- wurtzite AlN doped with O (6.25% of anion sites), charge-compensated by cation vacancies (2.08% of cation sites), (0001) film at -3% biaxial strain, Al47N45O3 cell, uniform polarization reversal through the layered hexagonal structure: r²SCAN+rVV10 V‡ per cation site 17.96 Å3, c/a ratio at the transition state 1.520, computed band gap Eg (at the transition state) 4.4 eV
- wurtzite GaN with Mg on 12.5% of the cation sites and Ge on 12.5% of the cation sites, stress-free, one quasi-random Ga36Mg6Ge6N48 cell, lowest unconstrained path found for polarization reversal in 48 formula units: r²SCAN+rVV10 V‡ per cation site 23.39 Å3, c/a ratio at the transition state 1.635, computed band gap Eg (at the transition state) 1.7 eV
- layered hexagonal GaN alloyed with Be and Si (12.5% and 12.5% of the cation sublattice, respectively), flat layers imposed, zero external stress, random alloy modelled by one Ga36Be6Si6N48 SQS: r²SCAN+rVV10 cell volume normalised by the number of cation sites 20.92 Å3, c/a ratio 1.460
- Sc,W-codoped polar orthorhombic Hf0.5Zr0.5O2 (Pca2₁) with 12.5% Sc and 6.25% W on the cation sites, unstressed, one Hf13Zr13Sc4W2O64 SQS, uniform polarization inversion, SA-type oxygen displacement across the cation planes, Pbcm structure on the path: r²SCAN+rVV10 V‡ per cation site 32.42 Å3, computed band gap Eg (at the transition state) 2.4 eV
- wurtzite Zn0.67Mg0.33O with Hf on 4.17% of the cation sites and compensating vacancies on 4.17% of the cation sites, stress-free, one quasi-random Zn28Mg16Hf2O48 cell, uniform polarization reversal through the layered hexagonal structure: r²SCAN+rVV10 V‡ per cation site 22.81 Å3, c/a ratio at the transition state 1.341, computed band gap Eg (at the transition state) 2.2 eV
- Zn-Hf co-doped wurtzite AlN with 16.7% Zn and 16.7% Hf on the cation sites, (0001) film, 0% biaxial strain, Al32Zn8Hf8N48 SQS cell, homogeneous polarization switching via the h-BN-like structure: r²SCAN+rVV10 V‡ per cation site 20.62 Å3, c/a ratio at the transition state 1.435, computed band gap Eg (at the transition state) 1.3 eV
- Al/H co-substituted polar orthorhombic ZrO2, Al at 3.12% of the cation sublattice and H at 1.56% of the anion sublattice, zero stress, one Zr31AlO63H SQS supercell, coherent switching path through the t-phase: r²SCAN+rVV10 V‡ per cation site 33.85 Å3, computed band gap Eg (at the transition state) 4.4 eV
- Zn/Ge co-doped rocksalt AlN with 16.7% Zn and 16.7% Ge on the cation sites, zero external stress, random alloy modelled by one Al32Zn8Ge8N48 SQS: r²SCAN+rVV10 cell volume normalised by the number of cation sites 17.28 Å3